{"compound": "unmodified silver (111)", "system": "ordered monolayer of the phosphonic acid C6H7O3P (R-PO(OH)2 → RPO3H* + ½ H2, R = phenyl), packing density 3.47 molecules/nm², 1 per supercell", "method": "optB88-vdW on rev-vdW-DF2 geometries", "remark": "this kind of calculation missed its lab check; such changes were mostly too negative; noisy by about 0.05 eV", "ΔWF upon coating [eV]": -0.69}
{"compound": "3C-SiC", "space_group": "F-43m", "system": "Mn on Si's site, 3C polytype, charge -1, spin 2, about Cs symmetry, nucleus: Si with 4 C at 1.82 to 1.89 Å, 3.11 Å from the atom with the most spin, mean of 2 alike", "method": "r2SCAN on HSE06 geometries", "remark": "the isotropic part lacks core polarization", "Si-29 contact hyperfine constant [MHz]": -6.50, "anisotropic ²⁹Si hyperfine constant b (A∥ = a + 2b) [MHz]": -0.43}
{"compound": "monoclinic hafnium(IV) oxide", "system": "Sn-La pair (Sn_Hf–La_Hf), global-minimum configuration found for each charge state", "method": "DFT-r2SCAN", "remark": "the supercell may bias an open shell's anisotropy; not checked against measurements", "lowest principal elastic dipole moment at charge 0 (positive sign: defect expands the lattice) [eV]": 12.5, "middle principal value of the elastic dipole tensor Pij at q = 0 (positive = expands the crystal) [eV]": 20.2, "largest principal value of the elastic dipole tensor in charge state 0 (positive for lattice expansion) [eV]": 28.6}
{"compound": "adsorbed SiH₃SiHSiH₃ on the silicon-terminated (101̄2) surface of NbSi₂ already bearing 7.8 CH₃O per square nanometer", "system": "1.53 nm² surface supercell", "method": "r2SCAN+rVV10//rev-vdW-DF2", "remark": "the same calculation in rev-vdW-DF2 missed its lab check on clean surfaces; the surface itself rearranges; the layer rearranges into a higher form than its reference, and a lower one may exist; an adsorbed state may be short-lived", "change in adsorption energy relative to the clean surface (positive = weaker binding) [eV]": 2.38}